DFT results

La-Pd-Pt compound La2PdPt (Amm2, no. 38), lattice parameters set to La2PdCu values by DFT-LDA -> density of electronic states g(E) within roughly 0.2 eV on either side of the Fermi level 0.701 states/eV per atom, ⟨vF⟩ 5.226 10⁵ m/s
ThCr2Si2-type SrRh2As2, [001] axis strained uniaxially by +3.6% by AM05 -> density of electronic states g(E) within roughly 0.2 eV on either side of the Fermi level 0.530 states/eV per atom, strain energy 3.953 meV per atom, σ (uniaxial, tension positive) 1.927 GPa